Computed values

| Crystal | Space group | System | Theory | Remark | Frequency of the lowest Γ-point optical mode (negative values denote imaginary frequencies) [cm-1] |
|---|---|---|---|---|---|
| L12 NbRu3 | - | -0.8% (111) biaxial strain | r2SCAN | - | 137.2 |
| Al2NP | R3m | - | PBEsol+D3(BJ) | - | 145.6 |
| YIrP2 | I-4m2 | - | r2SCAN | - | 125.5 |
| PdPt5Fe2 | I4/mmm | - | r2SCAN | not the ground state | 46.46 |
| BaSrCa2P2O | I4mm | +1% uniaxial strain along [001], other dimensions held | HSE06 | - | 81.73 |
| As4O5 | P2_1/m | - | rVV10 | - | 24.81 |
| Sr2CN2F2 | P-3m1 | under uniaxial strain of +1% in the [1-100] direction | r2SCAN | - | 69.28 |
| ordered Cd0.5Hg0.5Se0.25S0.5Te0.25 | Pm | under uniaxial strain of +2% in the [010] direction | r2SCAN | - | 11.94 |
| Rb2Cs2OBr2 | I4/mmm | - | BLYP+D3 | - | 31.93 |
| MgNi2Al | P4/mmm | - | AM05 | - | 174.6 |
| LaNaOTe | P4/nmm | - | BEEF-vdW | - | 63.38 |
| GePdNi2Si2 | P4mm | - | PBEsol | - | 93.63 |